Simulation summary

At the RPBE//rev-vdW-DF2 level, the reaction Ir(EtCp)(cod)* → Ir(cyclo[CCH2CH2CHCHCH2CH2CH])(EtCp)* + H* on Ir(111) precovered with 5.6 NH per nm² (1.61 nm² cell, cod: 1,5-cyclooctadiene) (remark: the layer has a lower arrangement that the search missed; the layer rearranges into a higher form than its reference, and a lower one may exist; the search may have missed a lower arrangement of the layer; any barrier to entering the layer is left out) shows an apparent activation energy relative to the gas-phase reactant of 2.45 eV.
At the r2SCAN+rVV10//rev-vdW-DF2 level, the decomposition of surface-bound NH3 to surface-bound NH2 and H on Mo(110) with 12.5 coadsorbed CO per nm² (1.12 nm² surface supercell) (remark: the same calculation in rev-vdW-DF2 missed its lab check on clean surfaces' barriers; any barrier to entering the layer is left out) shows an apparent activation energy relative to the gas-phase reactant of -0.24 eV.
According to RPBE//rev-vdW-DF2, the reaction NH3* → NH2* + H* on Ru(0001) precovered with 1.3 dmbd per nm² (1.59 nm² cell, dmbd: 2,3-dimethylbutadiene) (remark: any barrier to entering the layer is left out) has an apparent activation energy relative to the gas-phase reactant of 0.84 eV.
At the rev-vdW-DF2 level, the dissociation step *Rh(CH2CHCH2)3 → *Rh(CH2CHCH2)2 + *CH2CHCH2 on H/Rh(111) with 5.1 H atoms per nm² already on the surface (1.57 nm² surface supercell) (remark: this method missed its lab check on clean surfaces' barriers; any barrier to entering the layer is left out; only an estimate, as no saddle converged) shows an apparent activation energy relative to the gas-phase reactant of -0.90 eV.
According to rev-vdW-DF2, hydrogen transfer to the surface (Si2H6* → SiH3SiH2* + H*) on tetragonal MoSi2(112) with Si termination and an initial Si adatom density of 16.9 nm⁻² (1.24 nm² surface supercell) (remark: this method missed its lab check on clean surfaces' barriers; the layer has a lower arrangement that the search missed; the surface itself rearranges; counts from the reactant's rearranged layer) has an apparent activation energy relative to the gas-phase reactant of -0.11 eV.
According to r2SCAN+rVV10//rev-vdW-DF2, the fragmentation of surface-bound SiI3N(C(CH3)(NCH(CH3)2))(CH(CH3)2) into the adsorbates N,N'-diisopropylacetamidinate and SiI3 on the nickel/silicon-terminated (111) face of NiSi (iPr-amd: N,N'-diisopropylacetamidinate) (remark: the same calculation in rev-vdW-DF2 missed its lab check; only an estimate, as no saddle converged) has an apparent activation energy relative to the gas-phase reactant of -0.79 eV.
According to RPBE//rev-vdW-DF2, release of N,N'-dimethylacetamidinate from adsorbed Al(Me-amd)Cl2 as Me-amd*, leaving AlCl2*, on Al/Ni-terminated NiAl(110) (Me-amd: N,N'-dimethylacetamidinate) has an apparent activation energy relative to the gas-phase reactant of 0.66 eV.
At the RPBE//rev-vdW-DF2 level, SiF3CH3* → SiF2CH3* + F* on the Si-terminated C54-TiSi2(111) surface shows an apparent activation energy relative to the gas-phase reactant of 1.37 eV.